NaInO2 (R-3m)
functional: mBJ
average electron effective mass: 0.43 m0

3C-SiC, at 5 GPa
functional: AM05
computed band gap: 1.21 eV
measured: SiC (β (cubic, diamond-type), F-43m) at ambient pressure: band gap 2.2 eV

tetragonal hafnium vanadium germanide (HfVGe2) (P4/mmm)
functional: r2SCAN
remark: not the ground state; doubtful
min. optical phonon freq. at Γ (imag. as negative): 91.42 1/cm

trigonal ordered Mg0.5Zn0.5Se (P3m1)
functional: PBE
computed lowest direct band-gap energy E_dir: 1.694 eV